Computed values

[DFT (r2SCAN)] BiAuO2 (C2/c): bulk modulus B = 44 GPa
[DFT (r2SCAN)] VTiB2 (Amm2, #38): mean atomic volume = 9.7 A^3/atom